DFT results

Crystal  Space group  System  Functional  Remark  Result
Cu  Fm-3m  cleavage fracture on a (111) plane decorated with S_Cu substitutional defects, S areal density 4.52 nm⁻², i.e. 1 per 4 in-plane primitive cells, uncharged cell, interlayer spacing 2.06 Å at the cut  PBEsol on rescaled r²SCAN geometries  not checked against measurements  change in the rigid work of separation per S atom (from the pure crystal's) -1.26 eV; peak traction (in rigid separation, estimated at r2SCAN's peak opening) 17.5 GPa; relative change in the peak traction (from the pure crystal's, estimated at r2SCAN's peak opening) -26.2 %
bare amorphous InGaZnO4  -  C atom (in C2H3O2; bonded to 3 H and C) of reacted acetic acid (split into C2H3O2 (on In and Zn) and H (on O)), coverage 0.86 per nm²  r²SCAN+rVV10  one small patch, and a learned potential made the glass; other products may be lower  shortest bond length C-H 1.09 Å; longest bond length C-H 1.10 Å; bond length C-C 1.50 Å; height above the adsorbate-free surface's top heavy atom 1.5 Å
TiN(111)–orthorhombic Hf<sub>0.5</sub>Zr<sub>0.5</sub>O<sub>2</sub>–TiN(111) sandwich structure with its oxygen content raised by 5.6 atoms/nm²  -  O atom (bonded to 2 Hf at 2.00 to 2.11 Å and 1 Zr at 2.09 Å; 3.9 Å into the orthorhombic Hf0.5Zr0.5O2 from the electrode's outer plane that the polarization points towards) in a stack  r²SCAN  one small model of the interface; the oxide has a head-to-head domain wall  Bader charge of O (ground state) -1.33 e
reaction RuH<sub>2</sub>(CO)<sub>3</sub>(g) + e⁻ → RuH(CO)<sub>3</sub>⁻(g) + H(g)  -  -  B2GP-PLYP-D3(BJ)//ωB97X-D3(BJ)  not checked against measurements  thermochemical threshold energy at 0 K 0.28 eV
Si<sub>0.5</sub>Ge<sub>0.5</sub>(100)-(2×1) surface, each dimer atom capped by one H  -  etch step (*Si)SiF3 + HF(g) → *SiH + SiF4(g) (HF breaking the last Si-Si back bond; once the site has reacted with 2 HF), Si site with initial bonds d(Si–F) = 1.58, 1.59 and 1.59 Å, d(Si–Si) = 2.33 Å, A<sub>cell</sub> = 1.22 nm²  r²SCAN+rVV10  one random arrangement of the alloy  Si-F distance at the transition state (a bond that the reaction forms) 1.92 Å; Si-H distance at the transition state (a bond that the reaction forms) 1.84 Å; F-H distance at the transition state (a bond that the reaction breaks) 1.17 Å; Si-Si distance at the transition state (a bond that the reaction breaks) 2.62 Å; lower bound on the transition state's imaginary frequency 988 cm-1
non-crystalline HfO<sub>2</sub> with 6.7 surface OH groups per square nanometer  -  reaction [C5H7O2]* + Hf(OtBu)4 → OtBu* + [C5H7O2]Hf(OtBu)3* (Hf(OtBu)4 = tetrakis(tert-butoxo)hafnium) at a full inhibitor layer of acetylacetone (enol) (bound by Hacac + OH* → C5H7O2* + H2O; 3.3 per nm²), simulation cell cross-section 1.19 nm²  ωB97M-V//r²SCAN+rVV10  not checked against measurements; a product has no bond to the surface, and might desorb; one patch of a glass that a learned potential made  reaction energy (from the separated reactants to the adsorbed products) -0.94 eV
(111) surface of rhodium carrying 1.0 F per nm² on the terrace  -  etch step *RhF2 + *F → RhF3(g) (the Rh is an adatom, and takes F from the terrace), 0.99 nm^2 surface supercell  r²SCAN+rVV10  not checked against measurements; r2SCAN+rVV10's magnetism here may be an artefact  reaction energy (to the adsorbed products, before desorption) 0.37 eV; reaction energy (to the adsorbed product in its lowest form found) 0.15 eV
HfSi2  Cmcm  antisite disorder, long-range order parameter 0.76, where 1 is ordered and 0 random  PBEsol  the lattice partly rebuilt itself on relaxing  typical distance from Hf to the nearest Hf 3.19 Å; typical distance from Hf to the nearest Si 2.65 Å; typical distance from Si to the nearest Si 2.43 Å